Calculated properties

When AlMg3Ti4 [P4/mmm] is calculated with HISS, the density of states within about 0.2 eV of the Fermi level is 0.395 states/eV per atom.